{"compound": "intermediate in the aqueous cleavage of the Ga-N bond of GaF2(H2O)-NHGa(OH)2(H2O) (a cluster model of GaN) by H2O2 (keeping its O-O bond)", "system": "3 further explicit waters, etchant at 1 mol/L, a path on which the metal first binds the new group; at this point: with the bond whole and a new group other than water on the metal", "method": "B3LYP-D4/C-PCM", "Ga-N distance (bond to the leaving group) [Å]": 1.979}
{"compound": "TS2 of the aqueous GaF2(H2O)-NHGa(OH)2(H2O) + HF + H3O⁺ reaction (Ga–N cleavage, cluster model of GaN)", "system": "3 further explicit waters, etchant at 1 mol/L, its parts already together, a path on which the metal first binds the new group; at this point: Ga-N breaks and H transfer", "method": "B3LYP-D4/C-PCM", "Ga-N distance (bond to the leaving group) [Å]": 2.888, "magnitude of the imaginary frequency [cm-1]": 170}